non-crystalline In-Zn oxide of metal composition In:Zn = 1:2, In atom (neighbours O at 2.10, 2.17, 2.21, 2.23, 2.28 and 2.31 Å; H at 2.30 Å; nearest metal Zn at 3.03 Å; 2.3 Å from the defect) at interstitial H (charge 0; as H on metal; nearest metals Zn at 1.7 Å, Zn at 1.8 Å, In at 2.3 Å, In at 2.7 Å and Zn at 3.5 Å) by HSE06 on r2SCAN geometries (remark: a learned potential made the glass; this method's Ga and In couplings were 30 to 70% too small in two measured radicals; the isotropic part lacks core polarization; this form is never the stable one in HSE06) => isotropic ¹¹⁵In hyperfine coupling -118 MHz, principal ¹¹⁵In hyperfine value (smallest in size) -114 MHz, principal ¹¹⁵In hyperfine value (middle in size) -119 MHz, principal ¹¹⁵In hyperfine value (largest in size) -122 MHz
low-density a-InGaZnO4 (ρ = 5.24 g/cm³), In atom (neighbours O at 2.14, 2.18, 2.22, 2.23, 2.27 and 2.51 Å; nearest metal Ga at 2.97 Å; 5.29 Å from the defect) at an O vacancy (charge +1; the missing O was bonded to 1 Ga and 2 Zn; nearest metals Ga at 1.8 Å, Zn at 2.0 Å, Zn at 2.2 Å, Zn at 3.0 Å and Ga at 3.6 Å) by LAK on r2SCAN geometries (remark: not checked against measurements; a learned potential made the glass; the isotropic part lacks core polarization; this form is never the stable one in HSE06) => isotropic ¹¹⁵In hyperfine coupling 47.6 MHz, principal ¹¹⁵In hyperfine value (smallest in size) 46.8 MHz, principal ¹¹⁵In hyperfine value (middle in size) 47.1 MHz, principal ¹¹⁵In hyperfine value (largest in size) 48.8 MHz
non-crystalline In-Zn oxide of metal composition In:Zn = 1:1, In atom (neighbours O at 2.10, 2.16, 2.17, 2.20 and 2.21 Å; nearest metal Zn at 3.05 Å; 2.19 Å from the defect) at an O vacancy (charge +1; the missing O was bonded to 3 In; nearest metals In at 2.2 Å, In at 2.2 Å, In at 2.4 Å, Zn at 3.2 Å and Zn at 3.4 Å) by HSE06 on r2SCAN geometries (remark: not checked against measurements; a learned potential made the glass; it may ionize in a larger cell; this method's Ga and In couplings were 30 to 70% too small in two measured radicals; the isotropic part lacks core polarization; this form is never the stable one in HSE06) => isotropic ¹¹⁵In hyperfine coupling 1048 MHz, principal ¹¹⁵In hyperfine value (smallest in size) 1013 MHz, principal ¹¹⁵In hyperfine value (middle in size) 1015 MHz, principal ¹¹⁵In hyperfine value (largest in size) 1116 MHz
amorphous In-Ga-Zn oxide (In:Ga:Zn = 1:1:4), In atom (neighbours O at 2.09, 2.11, 2.11, 2.16 and 2.22 Å; nearest metal Zn at 2.96 Å; 4.81 Å from the defect) at an O vacancy holding one H (charge 0; as H on metal; the missing O was bonded to 1 Ga and 2 Zn; nearest metals Ga at 1.8 Å, Zn at 1.9 Å, Zn at 2.1 Å, Zn at 3.2 Å and Zn at 3.2 Å) by HSE06 on r2SCAN geometries (remark: not checked against measurements; a learned potential made the glass; this method's Ga and In couplings were 30 to 70% too small in two measured radicals; the isotropic part lacks core polarization; this form is never the stable one in HSE06) => isotropic ¹¹⁵In hyperfine coupling 77.3 MHz, principal ¹¹⁵In hyperfine value (smallest in size) 74.1 MHz, principal ¹¹⁵In hyperfine value (middle in size) 74.5 MHz, principal ¹¹⁵In hyperfine value (largest in size) 83.2 MHz